First-principles data

[DFT-PBEsol] InAuNiSn (space group P3m1), neutral Sn vacancy (site 2 of 3), 36-atom cell: density of states N(E) averaged over approximately EF ± 0.4 eV = 0.441 states/eV per atom
[DFT (r2SCAN)] Ni2Si (space group Pmmn), (010) surface, 9.4 Å film: ⟨dNN⟩ = 2.289 angstrom, film thickness measured between the outermost atomic centers = 7.790 angstrom, shortest interatomic distance d_min = 2.277 angstrom
[SevenNet-0 (machine-learned potential)] monoclinic Cd2HgZn2S5 (space group Cm), (010) slab, 4.0 Å film: surface formation energy = 0.24 J m⁻²
[DFT-PBEsol] orthorhombic Ta6MoW4Co (space group Imm2): density of states N(E) averaged over approximately EF ± 0.4 eV = 0.645 states/eV per atom, VRH shear modulus G = 105.4 GPa, E_Hill = 277.9 GPa, maximum phonon frequency at Γ (simulation cell) = 232.7 cm^-1, enthalpy of mixing ΔH_mix from the Immm end members Ta6Mo5Co and Ta6W5Co = 2.730 meV/atom, Poisson's ratio (Voigt–Reuss–Hill average) = 0.318
[rSCAN] orthorhombic ordered Sn0.75Ge0.25O2 (space group Immm): calculated direct band gap = 1.741 eV
[TM] orthorhombic GaAlIn4P3Sb3 (space group Pmm2): average volume per atom = 27.5 Å^3/atom
[WC] orthorhombic BaIn2Te4 (space group Cccm), I_Te (site 1 of 2), 1 in 16: calculated maximum bandgap in the neighbourhood of the Fermi energy = 0.903 eV, calculated ε(lowest unoccupied) − ε(highest occupied) = 0.000 eV
[DFT-PBEsol] orthorhombic ordered In0.4Ga0.6Sb (space group F222), Ge_Sb (next to 4 In and 2 Sb), 1 in 15: density of states N(E) averaged over approximately EF ± 0.4 eV = 0.402 states/eV per atom
[DFT (r2SCAN)] tetragonal WRh (space group P4/mmm): density of states N(E) averaged over approximately EF ± 0.2 eV = 0.458 states/eV per atom, mean Fermi speed = 7.557 10⁵ m/s
[r2SCAN+D3(BJ)-ATM] tetragonal Ag8In (space group I4/mmm), (100) slab, 4.3 Å film (remark: doubtful): workfunction = 4.15 eV
[DFT (r2SCAN)] wurtsalt ZnZrN2 (space group P3m1), P_N (6-fold site), 1 in 18: substitutional energy = 1.28 eV
[MS-B86bl] V5Mo (space group P-3m1): density of states N(E) averaged over approximately EF ± 0.4 eV = 1.396 states/eV per atom